pristine Ru(0001), surface Ru atom (bonded to 9 Ru, and to Hf of the adsorbate; 0.1 Å below the adsorbate-free surface's top heavy atom) beside intact adsorbed Hf(OMe)4, coverage 0.99 per nm²; PBEsol ΔSCF on r2SCAN+rVV10 geometries (remark: its lab check passed, but had no case like this); ruthenium 3d5/2 electron binding energy below the Fermi level after calibration against a single experimental peak: 279.49 eV; Ru 3d5/2 chemical shift referenced to the substrate's own Ru 3d5/2 line: -0.50 eV
clean RuAl(110), surface Ru atom (bonded to H, 6 Al and 4 Ru; level with the adsorbate-free surface's top heavy atom; one of 2 alike) beside reacted SiH2Cl2 (split into ClSi (on Ru), 2 × H (on Ru) and Cl (on Al and Ru)), coverage 1.00 per nm²; PBEsol ΔSCF on r2SCAN+rVV10 geometries (remark: its lab check passed, but had no case like this; its calibration, in a metal, may not carry over; other products may be lower); ruthenium 3d5/2 electron binding energy below the Fermi level after calibration against a single experimental peak: 278.63 eV